theta-Al₂O₃(001), slab thickness = 16.5 Å; DFT-LDA (remark: doubtful: it includes the strain energy of another functional's geometry); surface energy 1.84 J/m2; vs expt.: Al2O3 (phase not stated): mean surface energy 0.905 J/m² (face)
rock-salt ZrN (Fm-3m), (001) surface, 11.4 Å film; optB86b-vdW (remark: doubtful: it includes the strain energy of another functional's geometry); surface energy 1.78 J/m2
orthorhombic ordered Hf₀.₅Ti₀.₅GeSi(110) (F222), slab thickness = 10.9 Å; r2SCAN meta-GGA (remark: doubtful: it includes the strain energy of another functional's geometry); surface energy 1.93 J/m2
ZrSi2 (Cmcm), (001) surface, 9.2 Å film; r2SCAN meta-GGA (remark: doubtful: it includes the strain energy of another functional's geometry); surface energy 1.58 J/m2
rhombohedral CoPd(112̄0) (R3̄m), slab thickness = 4.0 Å; MEAM (force field); surface energy 1.98 J/m2
SiO2 (Pna21), (100) surface, 10.2 Å film; PBE+D3(BJ) (remark: doubtful: it includes the strain energy of another functional's geometry); surface energy 2.08 J/m2; vs expt.: SiO2 (amorphous): mean surface energy 0.259 J/m² (296 K, heat of solution)
monoclinic ordered Ge₀.₅SiSn₀.₅C(010) (Cm), slab thickness = 7.0 Å; PET-OMat-S (machine-learned potential); surface energy 1.17 J/m2
VSiC2 (P3m1), (11-20) surface, 6.3 Å film; DFT-LDA (remark: doubtful: it includes the strain energy of another functional's geometry); surface energy 2.58 J/m2
monoclinic ordered Zr₀.₂Ti₀.₈N(100) (C2/m), slab thickness = 8.8 Å; r2SCAN meta-GGA (remark: doubtful: it includes the strain energy of another functional's geometry); surface energy 2.73 J/m2
hexagonal RbC₈(101̄0) (P6/mmm), slab thickness = 8.5 Å; MACE-MPA-0 (machine-learned potential); surface energy 2.51 J/m2
orthorhombic Nb₂SC(010) (Imm2), slab thickness = 9.5 Å; DFT (PBE); surface energy 2.25 J/m2
trigonal Cd₃Se₂Te(112̄0) (P3m1), slab thickness = 9.0 Å; DFT-LDA (remark: doubtful: it includes the strain energy of another functional's geometry); surface energy 0.35 J/m2
cubic IrO₂(110) (Pa3̄), slab thickness = 5.2 Å; r²SCAN+D3(BJ)-ATM (remark: doubtful: the cells may differ in a second way, such as a distortion that only some of them made, so their differences needn't come from the stated change); surface energy 2.35 J/m2
MnP-type NiGe(001), slab thickness = 11.7 Å; SevenNet-l3i5 (machine-learned potential); surface energy 0.99 J/m2
tetragonal MgAg₃(100) (I4/mmm), slab thickness = 4.1 Å; EAM (force field); surface energy 0.78 J/m2
wurtzite InSb(112̄0) (P6₃mc), slab thickness = 9.4 Å; DFT-LDA (remark: doubtful: it includes the strain energy of another functional's geometry); surface energy 0.47 J/m2
L12 La₃In(111), slab thickness = 11.7 Å; r2SCAN meta-GGA; surface energy 0.79 J/m2
monoclinic ordered Cd₀.₅Zn₀.₅Se(010) (Cm), slab thickness = 8.3 Å; SevenNet-0 (machine-learned potential); surface energy 0.24 J/m2
orthorhombic Sc₂Pt(001) (Pnma), slab thickness = 16.5 Å; revPBE (remark: doubtful: it includes the strain energy of another functional's geometry); surface energy 1.16 J/m2
rhombohedral ordered Ba₀.₅Sr₀.₅F₂(112̄0) (R3̄m), slab thickness = 4.3 Å; LDA (VWN) (remark: doubtful: it includes the strain energy of another functional's geometry); surface energy 0.50 J/m2
In4AlAs2Sb3 (Cm), (010) surface, 6.7 Å film; PET-MAD-S 1.6 (machine-learned potential); surface energy 0.56 J/m2
Si2CGe (P3m1), (11-20) surface, 8.7 Å film; PET-MAD-S 1.6 (machine-learned potential); surface energy 0.47 J/m2
orthorhombic NaCd(010) (Pmmn), slab thickness = 7.8 Å; DFT-LDA; surface energy 0.52 J/m2
trigonal ordered Sc₀.₅Al₀.₅N(112̄0) (P3m1), slab thickness = 8.3 Å; DFT (PBE); surface energy 1.37 J/m2
tetragonal CoPdGe(100) (P4/nmm), slab thickness = 3.6 Å; PET-OMat-S (machine-learned potential); surface energy 1.39 J/m2
cubic MoNiSi(110) (F4̄3m), slab thickness = 4.0 Å; DFT (PBE); surface energy 1.70 J/m2
Mn3Sn (P63/mmc), (0001) surface, 8.5 Å film; MACE-MPA-0 (machine-learned potential); surface energy 1.22 J/m2
monoclinic VMoH(010) (Cm), slab thickness = 7.9 Å; r2SCAN meta-GGA (remark: doubtful: it includes the strain energy of another functional's geometry); surface energy 2.73 J/m2
orthorhombic La₂Co₃(110) (Cmce), slab thickness = 4.3 Å; DFT (PBEsol); surface energy 0.98 J/m2
tetragonal K₂PdF₄(001) (I4/mmm), slab thickness = 6.4 Å; DFT (PBEsol) (remark: doubtful); surface energy 0.22 J/m2
InGa4Sb5 (R3m), (11-20) surface, 8.9 Å film; DFT (PBE); surface energy 0.38 J/m2
tetragonal CeRuPO(100) (P4/nmm), slab thickness = 7.9 Å; DFT (PBEsol); surface energy 1.76 J/m2